First-principles data

Ir4HfCa2Ge3 [#115] | r2SCAN | R at λ = 450 nm: 45 % | R at λ = 550 nm: 46 % | R at λ = 633 nm: 50 % | R at λ = 650 nm: 50 %
RuPrSi [#129] | r2SCAN | R at λ = 450 nm: 46 % | R at λ = 550 nm: 48 % | R at λ = 633 nm: 41 % | R at λ = 650 nm: 41 %
Nb3Sc2Ge3 [#38] | r2SCAN | R at λ = 450 nm: 46 % | R at λ = 550 nm: 52 % | R at λ = 633 nm: 52 % | R at λ = 650 nm: 52 %
MgTaB4 [P6/mmm] | r2SCAN | R at λ = 450 nm: 40 % | R at λ = 550 nm: 48 % | R at λ = 633 nm: 52 % | R at λ = 650 nm: 52 %
Al4Pt3ScLa2 [#115] | r2SCAN | R at λ = 450 nm: 46 % | R at λ = 550 nm: 54 % | R at λ = 633 nm: 57 % | R at λ = 650 nm: 58 %
AlIn2Y2 [#12] | r2SCAN | R at λ = 450 nm: 48 % | R at λ = 550 nm: 50 % | R at λ = 633 nm: 49 % | R at λ = 650 nm: 49 %
Ti4RuAg [P4/mmm] | r2SCAN | R at λ = 450 nm: 56 % | R at λ = 550 nm: 59 % | R at λ = 633 nm: 59 % | R at λ = 650 nm: 58 %
AlFe6Hf5 [#71] | r2SCAN | R at λ = 450 nm: 52 % | R at λ = 550 nm: 51 % | R at λ = 633 nm: 50 % | R at λ = 650 nm: 51 %